{"formula": "WSSe", "sg": "R3m", "case": "sheet, 4-layer stack", "xc": "RPBE", "remark": "doubtful", "IP [eV]": 3.20}